Computed values

Within PBEsol+D3(BJ), neutral antisite Rb on the Au sublattice in Rb₃AuO₂ [R-3c, rhombohedral] (24-atom simulation cell, with respect to the elemental phases) (remark: doubtful: it includes the strain energy of another functional's geometry) is found to have a formation energy of 0.3 eV.
Within PET-OMAD-S (machine-learned potential), a neutral S vacancy in PbSnSTe [R3m] (28-atom cell, from the pure elements) is found to have a formation energy of 1.8 eV.
Within r2SCAN, neutral antisite Ga on the Sb sublattice (site 1 of 2) in ordered GaP₀.₂₅As₀.₂₅Sb₀.₅ [P1, triclinic] (32-atom simulation cell, with respect to the elemental phases) is found to have a formation energy of 1.2 eV.
A neutral Li interstitial in 1T-HfS2 [P-3m1] (under -1% of biaxial strain in the (0001) plane, 27-atom cell, Hf-rich) was studied in PBEsol (remark: doubtful: it includes the strain energy of another functional's geometry), where its formation energy equals -1.8 eV.
A neutral missing Zr atom (site 2 of 3) in Zr₃NbN₄ [I4/mmm, tetragonal] (32-atom simulation cell, with respect to the elemental phases) was studied in r2SCAN+rVV10 (remark: doubtful: it includes the strain energy of another functional's geometry), where its formation energy equals 3.3 eV.
Within vdW-DF-cx, a neutral Sr-on-Pd antisite in SrPd3O4 [Pm-3n] (32-atom cell, from the pure elements) (remark: doubtful: it includes the strain energy of another functional's geometry) is found to have a formation energy of -3.2 eV.
A neutral missing Ba atom in orthorhombic BaBr₂ (in the bromine-rich limit, using a cell of 24 atoms) was studied in TPSS (remark: doubtful: it includes the strain energy of another functional's geometry), where its formation energy equals 0.7 eV.
Within r2SCAN, neutral antisite W on the Hf sublattice in HfWN₂ [P-6m2, hexagonal] (36-atom simulation cell, with respect to the elemental phases) is found to have a formation energy of 3.1 eV.
Within LDA, a neutral missing Se atom (site 1 of 4) in ordered In₀.₇₅Ga₀.₂₅Se [P3m1, trigonal] (32-atom simulation cell, with respect to the elemental phases) (remark: doubtful: it includes the strain energy of another functional's geometry) is found to have a formation energy of 2.4 eV.
The neutral Li interstitial in rocksalt SnTe (in the tin-rich limit, using a cell of 32 atoms) was studied in PBEsol (remark: doubtful), where its formation energy equals -0.4 eV.
A neutral Pb vacancy in galena (PbS) [Fm-3m] (32-atom cell, Pb-rich) was studied in PBE, where its formation energy equals 2.5 eV.
A neutral Se vacancy (site 2 of 4) in Hf3ZrSe8 [P-3m1] (36-atom cell, from the pure elements) was studied in PET-OMat-S+D3(BJ) (machine-learned potential), where its formation energy equals 3.4 eV.
Within PBE+D3, a neutral H interstitial in w-BN [P63mc] (36-atom cell, N-rich) (remark: doubtful: it includes the strain energy of another functional's geometry) is found to have a formation energy of 5.1 eV.
Within rVV10, the neutral H interstitial in ordered W₀.₅Mo₀.₅STe [P-6m2, hexagonal] (24-atom simulation cell, with respect to the elemental phases) is found to have a formation energy of 0.4 eV.
A neutral Sb interstitial in InGaAsSb [R3m] (28-atom cell, from the pure elements) was studied in PBE, where its formation energy equals 1.9 eV.
Within PBE, the neutral Cu interstitial in ordered Ga₀.₂Al₀.₈P [Cm, monoclinic] (30-atom simulation cell, with respect to the elemental phases) is found to have a formation energy of 1.9 eV.
A neutral missing Al atom (site 2 of 4) in TiTaAl₄ [Amm2, orthorhombic] (36-atom simulation cell, with respect to the elemental phases) was studied in PBEsol, where its formation energy equals 1.7 eV.
Within PBEsol, a neutral missing N atom (site 2 of 3) in YSc₄N₅ [R-3m, rhombohedral] (30-atom simulation cell, with respect to the elemental phases) (remark: doubtful) is found to have a formation energy of 3.3 eV.
Within SevenNet-0 (machine-learned potential), a neutral native Zn interstitial in ordered Mg₀.₄Cd₀.₂Zn₀.₄O [R3m, rhombohedral] (30-atom simulation cell, with respect to the elemental phases) (remark: doubtful) is found to have a formation energy of 1.3 eV.
Within PBEsol, a neutral Ca vacancy in rock-salt CaSe [Fm-3m] (32-atom cell, Se-rich) is found to have a formation energy of 2.6 eV.
A neutral native P interstitial in ordered In₀.₈Ga₀.₂P₀.₆As₀.₄ [Cm, monoclinic] (30-atom simulation cell, with respect to the elemental phases) was studied in LDA (remark: doubtful: it includes the strain energy of another functional's geometry), where its formation energy equals 2.6 eV.
The neutral O interstitial in face-centered cubic Mg (27-atom simulation cell, with respect to the elemental phases) was studied in MACE-MPA-0 (machine-learned potential), where its formation energy equals -4.3 eV.
A neutral missing O atom (next to 4 Zn) in MgZn₂O₃ [P3m1, trigonal] (in-plane biaxial strain of +0.75%, (0001) orientation (pseudocubic {111}), 24-atom simulation cell, elemental phases as reference) was studied in MACE-MPA-0+D3(BJ) (machine-learned potential), where its formation energy equals 4.5 eV.
Within LAK, the neutral H interstitial in ordered Sn₀.₂₅Ge₀.₇₅O₂ [Cmmm, orthorhombic] (24-atom simulation cell, with respect to the elemental phases) (remark: doubtful: it includes the strain energy of another functional's geometry) is found to have a formation energy of 1.7 eV.
Neutral antisite Ni on the Cu sublattice in Ag₃CuNi₂Sn₂ [Amm2, orthorhombic] (32-atom simulation cell, with respect to the elemental phases) was studied in r2SCAN (remark: doubtful: it includes the strain energy of another functional's geometry), where its formation energy equals -0.1 eV.
Neutral antisite Co on the Hf sublattice in HfCo₂ [Fd-3m, cubic] (in the hafnium-rich limit, using a cell of 24 atoms) was studied in PET-OMat-S (machine-learned potential), where its formation energy equals 1.5 eV.
A neutral missing O atom (site 6 of 10) in Os₃Sn₁₅O₁₄ [Cm, monoclinic] (32-atom simulation cell, with respect to the elemental phases) was studied in r2SCAN, where its formation energy equals 3.8 eV.
Within LDA, a neutral native Sn interstitial in 2H-SnS₂ [P-3m1, trigonal] (in the sulfur-rich limit, using a cell of 27 atoms) (remark: doubtful: it includes the strain energy of another functional's geometry) is found to have a formation energy of 2.3 eV.
Within LDA, neutral antisite Se on the S sublattice (site 2 of 3) in ordered MoS₁.₅Se₀.₅ [P-3m1, trigonal] (36-atom simulation cell, with respect to the elemental phases) (remark: doubtful: it includes the strain energy of another functional's geometry) is found to have a formation energy of 0.6 eV.
A neutral S vacancy (site 4 of 4) in NbMo3S8 [Pmm2] (24-atom cell, from the pure elements) was studied in PBE+D3(BJ), where its formation energy equals 3.5 eV.
Neutral antisite Ag on the La sublattice in LaAg₂ [Fd-3m, cubic] (in the silver-rich limit, using a cell of 24 atoms) was studied in PBEsol, where its formation energy equals -0.5 eV.
A neutral missing Ge atom (site 1 of 2) in SnGe₂S₃ [P3m1, trigonal] (24-atom simulation cell, with respect to the elemental phases) was studied in PBEsol, where its formation energy equals 0.4 eV.